Al2In2Sb5Tl (Imm2, no. 44), at 1.5 GPa by r2SCAN meta-GGA → volume 32.1 Å³ per atom
As2BIn2N (P3m1, no. 156) by HSE06 hybrid DFT (remark: without LO-TO splitting) → top optical phonon 986 cm⁻¹